Simulation summary

- disordered RuO2 on Ru(0001) with an OH density of 3.8 nm⁻² (ruthenium native-oxide model), reaction [C6H5N]H* + Hf(NMe2)4 → [C6H5N]Hf(NMe2)3* + HNMe2 (Hf(NMe2)4 = tetrakis(dimethylamido)hafnium) at a full inhibitor layer of aniline (bound by aniline + OH* → C6H6N* + H2O; 3.8 per nm²), less one molecule per cell,, cell footprint 1.57 nm²: r2SCAN+rVV10 (remark: its electronic state is in doubt; one patch of a glass that a learned potential made) reacting H-N distance at the transition state (shorter of two) 1.31 Å, reacting H-N distance at the transition state (longer of two) 1.33 Å, reacting Hf-N distance at the transition state (shorter of two) 2.23 Å, reacting Hf-N distance at the transition state (longer of two) 2.31 Å
- H2O adsorbed on α-quartz SiO2(10-10) with 7.6 vicinal silanols per nm², coverage 0.76 per nm², intact: HSE06-D3//r2SCAN+rVV10 (remark: the same calculation in r2SCAN+rVV10 missed its lab check) adsorption energy (negative if bound) -0.62 eV
- amorphous gallium zinc oxide with an atomic Ga:Zn ratio of 1:2, O atom (bonded to 3 Zn; to 4 Zn without the defect; 2.11 Å from the defect) at interstitial H (charge -1; as H on metal; nearest metals Ga at 1.5 Å, Zn at 2.2 Å, Zn at 2.3 Å, Zn at 2.9 Å and Zn at 3.4 Å): r²SCAN (remark: such values missed their lab check; a learned potential made the glass; usually not the lowest form at this charge) quadrupole coupling C_Q of ¹⁷O 4.11 MHz, field-gradient asymmetry η 0.32
- HfZrO4 (Pc), Ti on Hf's site, polar orthorhombic phase, Hf and Zr in alternate (001) planes, charge -1, spin 1/2, about C1 symmetry, nucleus: O with 2 Zr at 2.11 to 2.22 Å, 1 Ti at 2.14 Å and 1 Hf at 2.23 Å, 2.14 Å from the atom with the most spin: HSE principal ¹⁷O hyperfine value (smallest in size) 0.10 MHz, principal ¹⁷O hyperfine value (middle in size) 3.31 MHz, principal ¹⁷O hyperfine value (largest in size) 3.94 MHz, core-polarization part of the isotropic ¹⁷O hyperfine coupling -0.49 MHz
- wurtzite Al0.67Sc0.33N doped with 8.33% La on the cation sites, (0001)-oriented film at -3% biaxial strain, single Al28Sc16La4N48 special quasirandom structure: r2SCAN+rVV10 (remark: not checked against measurements) longitudinal sound speed along c at open circuit 8.49 km/s
- wurtzite AlN (#186), calcium-on-aluminum substitution, net magnetization 1 μB (q = 0), 0 μB (q = -1): r²SCAN (remark: from an extrapolated curve; such barriers missed their lab check, and real ones can be far lower) classical capture barrier from the configuration-coordinate curves (hole capture at charge -1) 0.04 eV
- aqueous cleavage of the Hf-N bond of Hf(NH2)3-NHHf(NH2)3 (a cluster model of a nitrogen-rich nitride of Hf) by HF2⁻, 3 additional explicit water molecules, 1 M etchant, pathway in which the metal first binds the incoming group: r2SCAN-D4/SMD//B3LYP-D4 (remark: this method missed its lab check; in ωB97M-V/SMD it lies below a neighboring minimum, so is no barrier from that side; includes the metal's uptake of water; the metal may hold too few waters; forms with a further bridge, which can be much lower, were left out) Gibbs energy of the first transition state relative to the separated reactants (Hf-F forms, 25 °C) -327.1 kJ/mol
- Al9 Co2 (#14), r2SCAN-relaxed structure, a < b < c: r2SCAN + Boltzmann transport with a constant mean free path (remark: this method missed its lab check; so anisotropic that a polycrystal's value can lie far from the mean) apparent carrier density from the size of the mean Hall coefficient at 295 K 2.47 ×10²² cm⁻³, Hall mobility at 295 K per nm of mean free path 0.965 cm²/(V s)